First-principles data

## amorphous mixed oxide of indium, gallium and zinc in the atomic proportions 1:4:1, O atom (bonded to 1 In and 2 Ga; 2.68 Å from the defect) at an O vacancy (charge 0; the missing O was bonded to 3 Ga; nearest metals Ga at 1.5 Å, Ga at 1.6 Å, Ga at 2.6 Å, Ga at 3.5 Å and Zn at 3.5 Å)
HSE06 on r2SCAN geometries results
remark: such values missed their lab check; a learned potential made the glass
electric quadrupole coupling constant C_Q of the O-17 nucleus: 4.53 MHz

## amorphous Ga-Zn oxide (Ga:Zn = 1:5), O atom (bonded to 1 Ga and 2 Zn at 1.82 to 1.89 Å), defect-free, quenched sample 6
LAK on r2SCAN geometries results
remark: such values missed their lab check; a learned potential made the glass
electric quadrupole coupling constant C_Q of the O-17 nucleus: 3.19 MHz

## amorphous In-Ga-Zn oxide (In:Ga:Zn = 2:1:2), O atom (bonded to 1 In, 1 Ga and 1 Zn at 1.86 to 2.14 Å), defect-free, quenched sample 5
r2SCAN with semicore states results
remark: such values missed their lab check; a learned potential made the glass
electric quadrupole coupling constant C_Q of the O-17 nucleus: 5.23 MHz

## amorphous InGaO_x (In/Ga = 1/1), O atom (bonded to 3 In and 1 Ga; 2.85 Å from the defect) at interstitial H (charge +1; as a hydroxyl; nearest metals Ga at 2.4 Å, In at 2.6 Å, In at 2.6 Å, In at 2.7 Å and In at 2.9 Å)
r²SCAN results
remark: such values missed their lab check; a learned potential made the glass
electric quadrupole coupling constant C_Q of the O-17 nucleus: 2.79 MHz
EFG asymmetry parameter η: 0.33